Simulation summary

hexagonal HgS [#186] by PET-OMAD-S (machine-learned potential) -> elastic constant C44 11.39 GPa, Poisson's ratio (Hill average) 0.394, longitudinal speed of sound in a polycrystal 3.168 km/s, transverse speed of sound in a polycrystal 1.324 km/s, elastic Debye temperature 151.9 K [observed: HgS (cinnabar, P3121): longitudinal speed of sound 2.4 km/s, transverse speed of sound 1.27 km/s; HgS (phase not stated): Debye temperature 152 K (calorimetric, extrapolated to 0 K)]
trigonal MoZr2C2N [#156] by PBEsol -> elastic constant C33 468.2 GPa, elastic constant C44 195.1 GPa, Drude plasma energy (mean over directions) 3.442 eV, Drude plasma energy (in the basal plane) 3.633 eV, Drude plasma energy (along c) 3.023 eV, resistivity times mean free path, ρλ (mean over directions) 16.55 10⁻¹⁶ Ω m²
wurtzite ZnSe [#186] by PBEsol -> density 5.345 g/cm³, mean distance to the nearest neighbour 2.441 Å, lattice constant a 3.980 Å, lattice constant c 6.540 Å, mean distance from the Zn site to its 4 nearest neighbours 2.442 Å [observed: density 5.26 g/cm³ (wurtzite, 300 K), a = 4.01, c = 6.54 Å (wurtzite)]
w-AlN by PBEsol -> bulk modulus 201 GPa [observed: bulk modulus 208 GPa (wurtzite)]
fcc Cu, uniaxial strain ∥ [111]: +3%, transverse dimensions constant by PET-OMat-S (machine-learned potential) -> energy relative to the unstrained cell 7.446 meV/atom, uniaxial stress, positive in tension 6.455 GPa
trigonal ordered Sn0.25Si0.75 [#156] by PBEsol -> density 3.622 g/cm³, mean distance to the nearest neighbour 2.433 Å, lattice constant a 4.015 Å, lattice constant c 13.33 Å, mean distance from the Sn site to its 4 nearest neighbours 2.540 Å
trigonal GaBPSb [#156], -4.5% strain applied along the [0001] axis by PBE -> volume 19.1 Å³/atom
body-centered cubic Rb by PBE+SOC -> density of states within about 0.2 eV of the Fermi level 0.761 states/eV per atom, mean Fermi velocity 8.090 10⁵ m/s, Drude plasma energy (mean over directions) 4.339 eV, resistivity times mean free path, ρλ (mean over directions) 22.21 10⁻¹⁶ Ω m² [observed: plasma energy 3.65 eV (from optical plasma edge, core polarisation neglected)]